[transition-state theory on optB88-vdW//r²SCAN+rVV10] amorphous SiO2 with 4.1×10¹⁴ OH/cm², reaction C4H11O3Si* + H* → Si(nBu)(OH)3 at a full inhibitor layer of butyltrihydroxysilane (bound by Si(nBu)(OH)3 + H* → SiC4H11O2* + H2O; 2.8 per nm²), 1.45 nm² surface unit cell (remark: r2SCAN+rVV10 missed its lab check on layers' densities and losses; a higher saddle may lie on the way; one patch of a glass that a learned potential made; the saddle covers only part of the step; the slab has a lower form): Arrhenius activation energy in the forward direction at 250 °C = 1.65 eV, log10 of the first-order rate constant of the forward reaction in s⁻¹ at 250 °C = -2.0, log10 of the reverse rate constant in s⁻¹ at 250 °C = 10.3
[transition-state theory on ωB97M-V//r²SCAN+rVV10] amorphous Al2O3 with 7.2×10¹⁴ OH/cm², reaction CH3S* + H* → MeSH at a full inhibitor layer of methanethiol (bound by MeSH + OH* → CH3S* + H2O; 4.5 per nm²), 1.11 nm² surface unit cell (remark: r2SCAN+rVV10 missed its lab check on layers' densities and losses; an unconfirmed saddle; one patch of a glass that a learned potential made; the slab has a lower form; with estimated vibrations): Arrhenius activation energy in the forward direction at 250 °C = 1.11 eV, log10 of the first-order rate constant of the forward reaction in s⁻¹ at 250 °C = 2.8, log10 of the reverse rate constant in s⁻¹ at 250 °C = 10.0
[transition-state theory on optB88-vdW//r²SCAN+rVV10] amorphous HfO2 with 6.7×10¹⁴ OH/cm², reaction C3H9OSi* + H* → C3H10OSi at a full inhibitor layer of methoxytrimethylsilane (bound by SiMe3(OMe) + H* → SiC3H9* + CH4O; 2.5 per nm²), 1.19 nm² surface unit cell (remark: r2SCAN+rVV10 missed its lab check on layers' densities and losses; one patch of a glass that a learned potential made): Arrhenius activation energy in the forward direction at 250 °C = 0.65 eV, log10 of the first-order rate constant of the forward reaction in s⁻¹ at 250 °C = 6.2, Ea,des of the gaseous product at 250 °C (Arrhenius) = 1.45 eV, log10[k_des(product) (s⁻¹)] at 250 °C = 4.5
[transition-state theory on r²SCAN+rVV10] amorphous TiO2 with 4.1×10¹⁴ OH/cm², reaction BuPO3H2* → BuPO3H2 at a full inhibitor layer of butylphosphonic acid (bound by BuPO3H2 + OH* → PC4H10O3* + H2O; 3.4 per nm²), 1.46 nm² surface unit cell (remark: this method missed its lab check on layers' densities and losses; from a constrained structure, not a true saddle; one patch of a glass that a learned potential made; with estimated vibrations): Arrhenius activation energy in the forward direction at 250 °C = 0.10 eV, log10 of the forward-reaction A-factor (in 1/s) at 250 °C = 13.5, log10 of the first-order rate constant of the forward reaction in s⁻¹ at 250 °C = 12.5
[transition-state theory on r²SCAN+rVV10] Ru(0001) (clean surface), reaction C3H7ClSi* → C3H7* + ClSi* at a full inhibitor layer of trichloro(propyl)silane (bound by Si(nPr)Cl3 → SiC3H7Cl* + 2 Cl*; 1.3 per nm²), 1.57 nm² surface unit cell (remark: this method missed its lab check on layers' densities and losses; a higher saddle may lie on the way; an unconfirmed saddle; with estimated vibrations): Arrhenius activation energy in the forward direction at 250 °C = 0.77 eV, log10 of the forward-reaction A-factor (in 1/s) at 250 °C = 13.5, log10 of the first-order rate constant of the forward reaction in s⁻¹ at 250 °C = 6.1, log10 of the site-normalised forward rate (s⁻¹) at 250 °C, reverse step neglected = 6.1
[transition-state theory on optB88-vdW//r²SCAN+rVV10] W(110) (clean surface), reaction C5H13O2Si* → C3H7* + C2H6O2Si* at a full inhibitor layer of trimethoxy(propyl)silane (bound by Si(nPr)(OMe)3 → SiC5H13O2* + CH2O* + ½ H2; 2.0 per nm²), 1.48 nm² surface unit cell (remark: r2SCAN+rVV10 missed its lab check on layers' densities and losses; an unconfirmed saddle; with estimated vibrations): Arrhenius activation energy in the forward direction at 250 °C = 1.37 eV, log10 of the first-order rate constant of the forward reaction in s⁻¹ at 250 °C = 0.3, log10 of the site-normalised forward rate (s⁻¹) at 250 °C, reverse step neglected = 0.3
[transition-state theory on r²SCAN+rVV10] Mo(110) (clean surface), reaction C2H5S* → C2H5* + S* at a full inhibitor layer of ethanethiol (bound by EtSH → C2H5S* + ½ H2; 5.9 per nm²), 1.54 nm² surface unit cell (remark: this method missed its lab check on layers' densities and losses): Arrhenius activation energy in the forward direction at 250 °C = 0.57 eV, log10 of the forward-reaction A-factor (in 1/s) at 250 °C = 13.3, log10 of the first-order rate constant of the forward reaction in s⁻¹ at 250 °C = 7.8, log10 of the site-normalised forward rate (s⁻¹) at 250 °C, reverse step neglected = 7.8
[transition-state theory on ωB97M-V//r²SCAN+rVV10] a-Si3N4 with an areal density of 4.3 per nm² for NH2 and 4.3 per nm² for NH, reaction C4H11N* → C4H8 + H2N* + H* at a full inhibitor layer of butylamine (bound by BuNH2 → C4H11N*; 1.7 per nm²), 1.16 nm² surface unit cell (remark: r2SCAN+rVV10 missed its lab check on layers' densities and losses; its edge-sharing tetrahedra may be unusually reactive; one patch of a glass that a learned potential made; other bonds change too; the initial surface has a lower form; the slab has a lower form): Arrhenius activation energy in the forward direction at 250 °C = 1.23 eV, log10 of the first-order rate constant of the forward reaction in s⁻¹ at 250 °C = 1.0
[transition-state theory on optB88-vdW//r²SCAN+rVV10] Cu(111) (clean surface), reaction 2 C6H5S* → (C6H5S)2 at a full inhibitor layer of benzenethiol (bound by PhSH → C6H5S* + ½ H2; 5.4 per nm²), 1.48 nm² surface unit cell (remark: r2SCAN+rVV10 missed its lab check on layers' densities and losses; from a constrained structure, not a true saddle; with estimated vibrations): Arrhenius activation energy in the forward direction at 250 °C = 1.61 eV, log10 of the first-order rate constant of the forward reaction in s⁻¹ at 250 °C = -2.0